DFT results

- Ir4Zn3Si [I4/mmm]: PET-MAD-S 1.6 (machine-learned potential) shear modulus (Hill average) 104.4 GPa, Young's modulus (Hill average) 271.4 GPa, elastic constant C11 376.8 GPa, elastic constant C12 157.5 GPa, elastic constant C13 155.5 GPa, elastic constant C33 340.0 GPa
- monoclinic HgAg₂SiS₂Se₂ [C2]: PET-MAD-S 1.6 (machine-learned potential) shear modulus (Hill average) 13.05 GPa, Young's modulus (Hill average) 35.80 GPa, Poisson's ratio (Hill average) 0.372, longitudinal speed of sound in a polycrystal 3.327 km/s, transverse speed of sound in a polycrystal 1.503 km/s, elastic Debye temperature 175.0 K
- rhombohedral Al₅In₂P₄As₃ [R3m]: PET-MAD-S 1.6 (machine-learned potential) shear modulus (Hill average) 37.62 GPa, Young's modulus (Hill average) 95.73 GPa, elastic constant C11 125.8 GPa, elastic constant C12 44.86 GPa, elastic constant C13 36.74 GPa, elastic constant C33 143.1 GPa
- TaTiV2Pd12 [I4/mmm]: MACE-MPA-0 (machine-learned potential) shear modulus (Hill average) 98.49 GPa, Young's modulus (Hill average) 251.3 GPa, elastic constant C11 331.2 GPa, elastic constant C12 94.39 GPa, elastic constant C13 136.9 GPa, elastic constant C33 280.5 GPa
- SrIr3Ga2 [P6/mmm]: PET-OMAD-S (machine-learned potential) shear modulus (Hill average) 77.74 GPa, Young's modulus (Hill average) 201.3 GPa, elastic constant C11 248.1 GPa, elastic constant C12 92.92 GPa, elastic constant C13 128.3 GPa, elastic constant C33 294.3 GPa
- rhombohedral Pd₃GeSe₅ [R3]: SevenNet-0 (machine-learned potential) shear modulus (Hill average) 8.92 GPa, Young's modulus (Hill average) 25.78 GPa, elastic constant C11 96.75 GPa, elastic constant C12 72.81 GPa, elastic constant C13 68.14 GPa, elastic constant C33 85.77 GPa
- B2 UAs: r²SCAN (remark: doubtful) shear modulus (Hill average) 38.98 GPa, Young's modulus (Hill average) 104.0 GPa, elastic constant C11 194.1 GPa, elastic constant C12 59.33 GPa, elastic constant C44 26.56 GPa, Poisson's ratio (Hill average) 0.334
- Co5Ni2 [C2/m]: SevenNet-0 (machine-learned potential) shear modulus (Hill average) 64.35 GPa, Young's modulus (Hill average) 170.2 GPa, Poisson's ratio (Hill average) 0.322, longitudinal speed of sound in a polycrystal 5.234 km/s, transverse speed of sound in a polycrystal 2.680 km/s, elastic Debye temperature 403.0 K
- cubic PbCaGe₂O₆ [Fm3̄m]: GGA-PBEsol shear modulus (Hill average) 119.4 GPa, Young's modulus (Hill average) 295.0 GPa, elastic constant C11 310.8 GPa, elastic constant C12 123.8 GPa, elastic constant C44 140.6 GPa, Poisson's ratio (Hill average) 0.236
- cubic Rb₃RhH₆ (rubidium rhodium hydride) [Fm3̄m]: GGA-PBEsol shear modulus (Hill average) 15.09 GPa, Young's modulus (Hill average) 37.70 GPa, elastic constant C11 51.54 GPa, elastic constant C12 11.75 GPa, elastic constant C44 12.53 GPa
- PtMoO4 [P-1]: PET-MAD-S 1.6 (machine-learned potential) shear modulus (Hill average) 99.94 GPa, Young's modulus (Hill average) 261.3 GPa, highest zone-centre vibration of the computed cell 759.9 cm⁻¹, energy relative to the P2/c order -23.37 meV/atom, Poisson's ratio (Hill average) 0.307, longitudinal speed of sound in a polycrystal 6.301 km/s
- orthorhombic MgCd₂Hg₂Se₅ (magnesium cadmium mercury selenide) [C222₁]: PET-MAD-S 1.6 (machine-learned potential) shear modulus (Hill average) 14.67 GPa, Young's modulus (Hill average) 39.87 GPa, highest zone-centre vibration of the computed cell 294.0 cm⁻¹, energy relative to the I-4m2 order 3.110 meV/atom, Poisson's ratio (Hill average) 0.359, longitudinal speed of sound in a polycrystal 3.318 km/s